Computed values

formula & symmetry & system & theory & remark & result \\
\hline
cubic Y2O3 & Ia-3 & Si on Y's site next to a vacancy of O, charge +2, spin 1/2, on the Y site with 6 O at a mean 2.28 Å, about C1 symmetry, nucleus: Y with 5 O at 2.19 to 2.46 Å, with the most spin & PBEsol on HSE06 geometries & - & net spin on the atom (in its Voronoi cell) 0.217 electrons \\
bare tetragonal SrTiO3(001), TiO2-ended & - & ordered monolayer of the phosphonic acid C12H27O3P (R-PO(OH)2 → RPO3H* + H*, R = dodecyl, H* on a surface anion), areal density 3.3 nm⁻², 1-molecule supercell & r2SCAN+rVV10 on rev-vdW-DF2 geometries & not checked against measurements & reaction energy per molecule (from the uncoated surface and the gas, negative if favourable) -4.39 eV \\
lone zirconium adatom on suspended monolayer 1H-MoTe$_{2}$ with a molybdenum monovacancy & - & - & r2SCAN+rVV10 & not checked against measurements; a trap on the path costs more to leave; leaving the opening costs more & barrier to pass through the sheet from where it lands 0.37 eV \\
otherwise H-saturated Si(001)(2×1) & - & reaction Si3H8(g) → Si3H7* + H* (dissociative adsorption) at neighbouring atoms of two dimers in one row (bare Si and bare Si), cell cross-section 2.36 nm² parallel to the surface & r2SCAN+rVV10 & - & Si-Si distance at the transition state (a bond that the reaction forms) 3.22 Å; H-Si distance at the transition state (a bond that the reaction forms) 1.69 Å; Si-H distance at the transition state (a bond that the reaction breaks) 1.67 Å; lower bound on the transition state's imaginary frequency 61 cm-1 \\
dissociation of adsorbed Co(CO)$_{3}$(NO) into adsorbed Co(CO)$_{3}$ and NO on Si-terminated CoSi$_{2}$(111) with 5.4 preadsorbed N atoms per nm² & - & 1.12 nm² of surface per periodic cell & harmonic transition-state theory on optB88-vdW//rev-vdW-DF2 & the same calculation in rev-vdW-DF2 missed its lab check on clean surfaces' barriers; the layer has a lower arrangement that the search missed; the barrier may be too high, as the path starts above the reactants' lowest state; the saddle has no imaginary mode on a rigid slab; the surface itself rearranges; the layer rearranges into a higher form than its reference, and a lower one may exist; may include a further rebuilding of the surface; the layer is metastable & log10 of the reaction probability per collision from the gas (300 °C, if the layer doesn't block it) 0.0 \\
interfacial Ca in the Cu(111)/bcc-Ta(110) coincidence-lattice supercell & - & 0.78 nm² of interface per solute atom, supercell with 14:10 surface cells, rotation angle 10.2°, in-plane strains in Ta of 3.1% and -2.7% & r2SCAN & not checked against measurements; an idealized interface, with no sites tried inside the Ta; the conductor would break within itself first & free-surface segregation energy from a substitutional site in bulk Cu (negative if bound) (solute on the Cu fracture surface) -2.44 eV \\
NH$_{2}$/NH$_{3}$-terminated GaN(0001) (3:1, one ligand on every top Ga) after NH$_{2}$-to-Br exchange at 1.0 sites/nm² & - & reaction NH2(surface) + 1/2 Br2(g) → Br(surface) + 1/2 N2(g) + H2(g), simulation cell with a 1.05 nm² cross-section parallel to the surface & HSE06//r2SCAN+rVV10 & not checked against measurements; the polar slab has an unscreened field & mean reaction energy (from zero up to this coverage) -0.68 eV \\
gas-phase dissociative ionization e⁻ + RhCp(C2H4) → Rh(C2H4)⁺ + Cp + 2 e⁻ & - & - & CCSD(T)//ωB97X-D3(BJ) & not checked against measurements; a large triples correction & thermochemical threshold energy at 0 K 10.72 eV \\
amorphous indium gallium oxide with an atomic In:Ga ratio of 1:2 & - & In atom (neighbours O at 2.12, 2.12, 2.15, 2.20, 2.23 and 2.38 Å; nearest metal Ga at 3.07 Å; 2.59 Å from the defect) at interstitial H (charge +1; as a hydroxyl; nearest metals Ga at 2.4 Å, Ga at 2.5 Å, In at 2.6 Å, Ga at 2.9 Å and In at 3.3 Å) & r2SCAN ΔSCF & not checked against measurements; a learned potential made the glass; includes a lasting rearrangement of the glass; without the cell's charged background, about 0.2 eV higher per unit of positive charge & core-level In 3d binding-energy shift (relative to its element's mean in the defect-free film) -0.21 eV \\
a-In–Ga–Zn–O with cation ratio In:Ga:Zn = 2:1:1 & - & O atom (bonded to 2 In and 1 Ga; 2.65 Å from the defect) at interstitial H (charge +1; as a hydroxyl; nearest metals Zn at 2.6 Å, In at 2.7 Å, In at 3.0 Å, In at 3.0 Å and In at 3.0 Å) & LAK on r2SCAN geometries & such values missed their lab check; a learned potential made the glass; includes a lasting rearrangement of the glass & quadrupole coupling C_Q of ¹⁷O 3.51 MHz \\
initially bare cubic TaN(100), after replacing 5.2 N per nm² by 3 Cl each & - & removal of one surface atom as Ta(g), simulation cell with a 0.77 nm² cross-section parallel to the surface & r2SCAN+rVV10 & not checked against measurements; a rebuilt layer, which a real surface needn't reach; an upper bound; r2SCAN+rVV10's magnetism here may be an artefact; the slab may be too thin; the starting surface has a lower form & removal energy (at the easiest site found, with any ligands taken from the surface) 9.56 eV \\
reaction NiCp(NO)* → Ni(NO)* + (Cp)* on Ni/Si-terminated NiSi(111) precovered with 2.6 H per nm² & - & 1.16 nm² of surface per periodic cell & harmonic transition-state theory on rev-vdW-DF2 & this method missed its lab check on clean surfaces' barriers; DFT didn't follow the whole path; may be too fast, as any rise to the separated fragments isn't counted & log10 of the forward rate constant in s⁻¹ (200 °C) 2.8; log10 of the forward rate constant in s⁻¹ (300 °C) 4.6; log10 of the forward rate constant in s⁻¹ (400 °C) 5.8; log10 of the reaction probability per collision from the gas (300 °C, if the layer doesn't block it) 0.0 \\
B$_{2}$Hf & P6/mmm, hexagonal & vacancy-mediated migration of Os, replacing hafnium, with a hafnium-site vacancy as its partner & r2SCAN & - & Bader charge of Os (at the transition state) -0.26 e; magnetic moment of Os (at the transition state) 0 μB; relaxation volume (at the transition state) 0.9 Å³; shortest Os-B distance (at the transition state) 2.27 Å; shortest Os-Hf distance (at the transition state) 2.60 Å \\
NbP & I41md & free-standing 0.67 nm thick (100) film, 4 atomic layers, with 2.6 O atoms/nm² adsorbed in an ordered layer on the top face & PBEsol on rescaled r2SCAN geometries & functionals differ widely on its moments & density of states at the Fermi level (per atom of the conductor) 0.498 states/(eV atom) \\
In-adatom-stabilized clean InN(0001)-(2×2) surface & - & reaction AlCH3(g) → AlCH3* (adsorption of a growth species), cell cross-section 1.30 nm² parallel to the surface & HSE06-D3(BJ)//r2SCAN+rVV10 & not checked against measurements; its electronic state is in doubt & adsorption energy (negative if bound) -3.02 eV \\
Al$_{2}$O$_{3}$ on (0001)-oriented Al$_{0.25}$Ga$_{0.75}$N & - & Ga atom (bonded to 3 N at 1.93 to 1.95 Å and 1 O at 1.94 Å; bonded to the added O; 1.6 Å into the Al0.25Ga0.75N from the interface at the N face (000-1) of Al0.25Ga0.75N) at an N dangling bond (backed by two Ga and one Al) with O in place of the N (charge 0; 1.2 Å into the Al0.25Ga0.75N from the interface at the N face (000-1) of Al0.25Ga0.75N) in a stack & PBEsol ΔSCF on HSE06 geometries & atoms' shifts narrowly missed their lab check; one small model of the interface; the glass has partly ordered & core-level Ga 2p binding-energy shift (relative to the mean line inside the Al0.25Ga0.75N without the defect) 0.32 eV; initial-state part of the Ga 2p shift (relative to the mean line inside the Al0.25Ga0.75N without the defect) 0.14 eV; final-state (screening) part of the Ga 2p shift (relative to the mean line inside the Al0.25Ga0.75N without the defect) 0.18 eV \\